With r2SCAN-D4//ωB97X-D3(BJ), we obtain for the TiI₃⁺ + I + 2e⁻ channel in electron ionization of gaseous TiI₄ (remark: not checked against measurements; includes a large, rough spin-orbit shift) an E_th (thermochemical, 0 K) of 10.70 eV.